Task: estimate the B2GP-PLYP-D3(BJ)//ωB97X-D3(BJ) result for gaseous ScCl3 (name: scandium trichloride) (remark: not checked against measurements).
Answer: vertical ionization energy 11.50 eV, adiabatic ionization energy 10.95 eV, vertical electron affinity 1.54 eV, adiabatic electron affinity 1.79 eV and anion vertical detachment energy 2.06 eV

Q: What does HSE06 (partly with r²SCAN force constants) + T-matrix and Boltzmann transport give for the point defect Al_C in 4H-silicon carbide (4H, C(h) site, charge state +1, 2 unpaired electrons, free-carrier scattering neglected, defect concentration 1×10²⁰ cm⁻³, directionally averaged) (remark: the same calculation in r2SCAN missed its lab check on dopants that give free carriers; leaves out scattering by the defect's spin or reorientation; from a small supercell, whose images affect the defect strongly)?
A: The lattice thermal conductivity at 300 K (with only the defect's mass change) is 408 W/(m K).

Task: estimate the rev-vdW-DF2//r²SCAN+rVV10 result for the reaction Mg* + NH3(g) → Mg(NH3)* at a top Mg atom (originally bonded to 5 F) on MgF2(110) (1.58 nm² cell) (remark: not checked against measurements).
Answer: reaction energy of the ligand's uptake -1.29 eV

Task: estimate the HSE06 ΔSCF on r²SCAN+rVV10 geometries result for a C atom (bonded to 3 H and C; one of 3 alike) of intact adsorbed NEt3 on hydroxylated monoclinic HfO2(-111), with 2.3 terminal OH and 2.3 bridging OH per nm² (coverage 0.76 per nm²) (remark: its lab check passed, but had no case like this).
Answer: core-level C 1s binding energy (from the vacuum level of the adsorbate-free surface, calibrated to one measured line) 290.32 eV

Task: estimate the ωB97M-V//ωB97X-D3(BJ) result for gaseous AsI2 (name: arsenic diiodide) (remark: a ground state's spin is unsure).
Answer: change in the anion's energy on relaxing from the neutral's geometry -0.16 eV

Task: estimate the PBE0-D3(BJ)//ωB97X-D3(BJ) result for the gas-phase dissociation Ge(allyl)Cl3 → Ge(allyl)Cl2 + Cl (remark: not checked against measurements).
Answer: bond dissociation energy at 0 K 3.89 eV

Q: What does r²SCAN-D4//ωB97X-D3(BJ) give for the gas-phase dissociative electron attachment e⁻ + AlH2(tBu) → AlH(tBu)⁻ + H (remark: not checked against measurements)?
A: The thermochemical threshold energy at 0 K is 2.41 eV.

Q: What does r²SCAN+rVV10 give for a shorted capacitor of wurtzite ZnO (0001) between N-ended NbN(111) electrodes (8 cation planes thick, rock-salt NbN strained to fit the film, abrupt single-domain model) (remark: the same calculation in HSE06 missed its lab check; an electrode reconstructed; sensitive to the k-mesh; carriers spilled into the film in r2SCAN+rVV10, so barriers and fields reflect a pinned band edge, not the interface)?
A: The electron barrier (interface that the polarization points away from) is -0.59 eV, the electron barrier (interface that the polarization points toward) is -0.03 eV, the hole barrier (interface that the polarization points away from) is 1.78 eV and the hole barrier (interface that the polarization points toward) is 1.22 eV.

Q: What does ωB97M-V//ωB97X-D3(BJ) give for the gas-phase dissociative electron attachment e⁻ + Hf(OMe)3(SMe) → Hf(OMe)2(SMe)⁻ + OCH3 (remark: not checked against measurements)?
A: The thermochemical threshold energy at 0 K is 4.74 eV.

Q: What does DFT-r2SCAN give for C substituting for Si at the coincidence interface of C54 TiSi2(001) with Si-terminated 3C-SiC(111) (substituting on the most open Si site, one solute atom per 0.59 nm², matched at 3:7 surface cells, rotated by 10.7°, SiC strained by 1.6% and 1%, with a the shortest axis and c the longest) (remark: not checked against measurements; an idealized interface, with no sites tried inside the SiC; the solute relaxes over 1 Å off that site)?
A: The segregation energy from a substitutional site in bulk TiSi2 (negative if bound) is -2.53 eV.

Q: What does LAK on r²SCAN geometries give for an In atom (neighbours O at 2.09, 2.09, 2.10 and 2.19 Å; nearest metal In at 2.98 Å; 2.17 Å from the defect) at an O vacancy (charge +1; the missing O was bonded to 3 In and 1 Ga; nearest metals In at 2.0 Å, In at 2.2 Å, In at 2.3 Å, Ga at 2.9 Å and Zn at 3.2 Å) in a-In–Ga–Zn–O with cation ratio In:Ga:Zn = 3:1:2 (remark: not checked against measurements; a learned potential made the glass; the isotropic part lacks core polarization; this form is never the stable one in HSE06)?
A: The isotropic ¹¹⁵In hyperfine coupling is 977 MHz, the principal ¹¹⁵In hyperfine value (smallest in size) is 913 MHz, the principal ¹¹⁵In hyperfine value (middle in size) is 917 MHz and the principal ¹¹⁵In hyperfine value (largest in size) is 1100 MHz.

Q: What does DFT-r2SCAN give for the (112̄0) surface of tantalum nitride (TaN) in No. 187 (WC-type structure, 16.1 Å slab, with a stepped cut in a cell of 2.88 × 10.17 Å, on one of the slab's two faces, for the Ta atom 1.48 Å below the outermost atom) (remark: r2SCAN probably overstates the clean faces' magnetism)?
A: The Bader charge is 1.20 e and the shortest Ta-N distance is 2.134 Å.

Task: estimate the optB88-vdW//rev-vdW-DF2 result for the reaction AlH2(N(CH3)2)* → AlH2* + N(CH3)2* on Al-terminated RuAl(100) (remark: the same calculation in rev-vdW-DF2 missed its lab check).
Answer: activation barrier from the adsorbed reactant 1.11 eV and energy of the transition state relative to the gas-phase reactant -1.61 eV

Q: What does DFT-r2SCAN give for the point defect Sn_Al in copper dialuminide (CuAl₂) in No. 140?
A: The magnetic moment of Sn is 0.0 μB, the relaxation volume is 8.8 Å³, the shortest Sn-Cu distance is 2.65 Å and the shortest Sn-Al distance is 2.75 Å.

Task: estimate the DFT-HSE06 result for La₃Pd₄Si₄ (lanthanum palladium silicide) in No. 71 (r2SCAN-optimized geometry with lattice parameters a < b < c).
Answer: product ρλ of resistivity and mean free path (constant mean free path, along a) 12.5 ×10⁻¹⁶ Ω m², product ρλ of resistivity and mean free path (constant mean free path, along b) 16.2 ×10⁻¹⁶ Ω m², product ρλ of resistivity and mean free path (constant mean free path, along c) 28.8 ×10⁻¹⁶ Ω m² and product ρλ of resistivity and mean free path (constant mean free path, from the conductivity's mean over directions) 17.0 ×10⁻¹⁶ Ω m²

Task: estimate the r²SCAN+rVV10//rev-vdW-DF2 result for Al(N(CH3)2)Cl2 adsorbed on Al-terminated γ-TiAl(110) (remark: the same calculation in rev-vdW-DF2 missed its lab check on binding energies; the slab's lower magnetic state isn't used).
Answer: harmonic free energy of adsorption at 10 Pa (200 °C) -1.19 eV, harmonic free energy of adsorption at 10 Pa (300 °C) -0.90 eV and harmonic free energy of adsorption at 10 Pa (400 °C) -0.62 eV